Computed values

r²SCAN gives a neutral vacancy on the silver sublattice (site 3 of 4) in InAg₂ (space group P6̄m2) (48-atom supercell) (remark: doubtful) a mean density of states in a window of roughly ±0.4 eV centred on EF of 0.245 states/eV per atom.

HSE predicts that a neutral vacancy on the carbon sublattice (next to 3 Nb and 3 Y) in Nb₂Y₂C₃ (space group P1̄) (35-atom supercell, elemental reference states) (remark: doubtful: it includes the strain energy of another functional's geometry) has a defect formation energy of 2.1 eV.

HSE predicts that a tungsten-on-hafnium substitution in Hf₂ScB₆ (space group P3̄1m) (1 of 12 replaced) has a mean density of states in a window of roughly ±0.4 eV centred on EF of 0.104 states/eV per atom.

HISS predicts that the (110) facet of strontium orthosilicate (space group P2₁/m) (7.7 Å thick layer) has an EA of 0.8 eV.

GGA-PBEsol gives the (001) facet of Pd₅V₄ (space group I4/mmm) (5.5 Å thick layer) a mean density of states in a window of roughly ±0.2 eV centred on EF of 1.260 states/eV per atom.

optB88-vdW predicts that the (112̄0) facet of NbZr₂CN₂ (space group P3̄m1) (9.6 Å thick layer) (remark: doubtful: it includes the strain energy of another functional's geometry) has a specific surface energy of 2.9 J/m2.

HSE gives Ir₄V₂Ti₂ScY (space group C222) a computed energy gap of 0.0 eV.

r²SCAN predicts that a vanadium-on-molybdenum substitution in Mn₃CrMo₂ (space group R3̄m) (1 of 8 replaced) (remark: doubtful) has a mean density of states in a window of roughly ±0.4 eV centred on EF of 0.898 states/eV per atom, a spin polarization around the Fermi energy of -0.92 %, a total magnetic moment per cell of 21.05 Bohr magnetons and a largest on-site spin moment of 2.447 Bohr magnetons.

r²SCAN predicts that tungsten trisulfide (space group P4/nmm) has a stiffness matrix element C11 of 104.8 GPa, a stiffness matrix element C12 of 48.86 GPa, a stiffness matrix element C13 of 5.13 GPa, a stiffness matrix element C33 of 12.44 GPa and a stiffness matrix element C44 of 0.11 GPa.

HSE gives an arsenic-on-oxygen substitution (next to 4 Ca) in cubic pyrochlore calcium pyrotantalate (1 of 28 replaced) a computed largest gap near EF of 1.719 eV, a computed HOMO-LUMO energy gap ΔEHL of 0.000 eV, a total magnetic moment per cell of 1 Bohr magnetons and a largest on-site spin moment of 0.397 Bohr magnetons.

HISS gives Pd substituting for Al in A15 Mo3Al (space group Pm-3n) (1 in 8) a mean density of states in a window of roughly ±0.4 eV centred on EF of 0.334 states/eV per atom.

HSE gives the (010) surface of TaCo6Al5 (space group Cmmm) (18.3 Å film) a computed energy gap of 0.0 eV.

optB86b-vdW gives TaCo4Ag (space group F-43m) a mean density of states in a window of roughly ±0.4 eV centred on EF of 1.339 states/eV per atom, a spin polarization around the Fermi energy of -47.38 % and a largest on-site spin moment of 0.891 Bohr magnetons.

DD-RSH-CAM gives a phosphorus-on-oxygen substitution (site 2 of 3) in Li₂CsH₃O₃ (space group P2₁/m) (with 8.33% phosphorus) (remark: doubtful) a computed largest gap near EF of 3.864 eV.

HSE predicts that AlCs₂H₃F₂ (space group Amm2) has an average nearest-neighbor distance for hydrogen atoms of 1.717 Å.

MS1 predicts that Pt substituting for Au (5-fold site) in BaAu2GaAl (space group Cmme) (1 in 12) has a mean density of states in a window of roughly ±0.4 eV centred on EF of 0.532 states/eV per atom.

EAM (force field) predicts that Ni₄Co₈WTaTi₂ (space group Fmm2) has a θD^el of 350.7 K.

HSE predicts that the (100) facet of CuYbAs₂ (space group P4/nmm) (5.8 Å thick layer) (remark: doubtful) has a work function Φ of 4.7 eV.

GGA-PBEsol gives the (100) facet of TaHf₂Mg₃N₆ (space group C2/m) (19.9 Å thick layer) a specific surface energy of 1.3 J/m2.

GGA-PBEsol predicts that the (100) surface of ScRhSi3 (space group Cmmm) (3.9 Å film) has a mean density of states in a window of roughly ±0.2 eV centred on EF of 0.617 states/eV per atom.

PET-OMAD-S (machine-learned potential) gives a neutral vacancy on the platinum sublattice in Pt₂Ca₂Ge (space group Fdd2) (30-atom supercell, elemental reference states) a defect formation energy of 2.0 eV.

r²SCAN gives a cobalt-on-iron substitution in a sheet of NiFeTe (1 of 8 replaced) (remark: doubtful) a work function Φ of 4.1 eV.

r2SCAN+D3(BJ) predicts that GaAl₃Se₂S₂ (space group Cm) (remark: doubtful) has a volume of 24 Å³/atom.

r²SCAN gives Bi₄ZnMgBa₄ (space group I222) a formation energy from the elements of -1.0 eV/atom.